MnCoB<sub>2</sub>(100) surface in Pmn2<sub>1</sub>, 4.5 Å thick layer | PBEsol | work function 5.12 eV
ScTaRu<sub>2</sub>(110) surface in Fm-3m, 8.9 Å thick layer | PBEsol | work function 4.38 eV
TaSn<sub>2</sub>S<sub>3</sub>Se<sub>3</sub>, 2D sheet | PBE (remark: doubtful) | work function 5.43 eV
LiRh2As in Fm-3m, (110) surface, 8.3 Å film | r²SCAN | work function 4.04 eV
NbFeSb half-Heusler(110) surface, 4.2 Å thick layer | PBEsol+U (remark: doubtful) | work function 4.17 eV
CrB-type NbB(001) surface, 9.5 Å thick layer | PBEsol | work function 3.48 eV; vs lab value: NbB (Cmcm): work function 3.61 eV (298 K)
B2 ZrRu(110) surface, 18.3 Å thick layer | LDA | work function 4.43 eV
TlGaTeS in R3m, 2D sheet, 1-layer | LDA | work function 4.76 eV
TaO<sub>2</sub>(110) surface in I4<sub>1</sub>/amd, 4.3 Å thick layer | PBEsol | work function 3.36 eV
1T-CrTe2 in P-3m1, sheet, 4 layers | LDA | work function 5.28 eV
AlGa<sub>2</sub>N<sub>3</sub>(10-10) surface in P-3m1, 5.2 Å thick layer | PBEsol | work function 5.23 eV
ScGe(010) surface in Cmcm, 15.2 Å thick layer | PBE | work function 2.83 eV